compound	space group	case	functional	remark	result
rhombohedral AuInSn₂	#160	-	r2SCAN	-	lattice constant a 4.372 Å; lattice constant c 19.30 Å; density 8.563 g/cm³; mean distance to the nearest neighbour 2.893 Å; shortest distance between two atoms 2.793 Å
tetragonal La₂N₂Ni	#139	-	PBEsol+DMFT	-	largest lasting moment of a d shell in the paramagnet 0.041 μB; largest instantaneous moment of a d shell 0.870 μB
cubic At₆Cs₂Po(111)	#225	film thickness 13.8 Å	HSE06	-	computed smallest direct gap 1.861 eV
orthorhombic AlIn₂N₄Sc	#38	titanium atom occupying a scandium lattice site, on 1 of 4 sublattice sites	PET-MAD-S 1.6 (machine-learned potential)	-	substitution energy -0.52 eV
tetragonal Fe₂O₃Pr₂Se₂	#139	-	HSE06	-	net moment 1.33 μB/atom
Mg3Rh2Cu	P4/mmm	(110) surface, 8.9 Å film	PBEsol	-	work function 4.17 eV
tetragonal Ba₂NiO₄(001)	#139	film thickness 12.9 Å	LDA	-	work function 3.32 eV
tetragonal CIn₅N₄	#87	-	vdW-DF-cx	doubtful: it includes the strain energy of another functional's geometry	energy of formation 0.31 eV/atom
tetragonal HfO₄Ti	#109	-	HSE06	-	shear modulus (Hill average) 109.0 GPa; Young's modulus (Hill average) 282.0 GPa; energy of mixing from TiO2 and HfO2 in the P42/mnm structure 25.23 meV/atom; Poisson's ratio (Hill average) 0.294; longitudinal speed of sound in a polycrystal 7.293 km/s; transverse speed of sound in a polycrystal 3.937 km/s
rhombohedral CdO₂Zn	#160	neutral antisite zinc on the cadmium sublattice (site 2 of 2), 32-atom supercell	HSE06	-	computed widest gap near the Fermi level 1.364 eV; computed gap between filled and empty levels 1.364 eV
monoclinic In₂Zn₄Zr₃(010)	#12	film thickness 4.4 Å	r2SCAN	-	mean distance to the nearest neighbour 2.819 Å; distance between the film's outermost nuclei 3.209 Å; shortest distance between two atoms 2.726 Å
Si2CN4	Aea2	Ni substituting for Si, 25% Ni	HSE06	doubtful: the run may have ended in a false, metastable or unconverged electronic or spin state	net spin moment of the cell 2 μB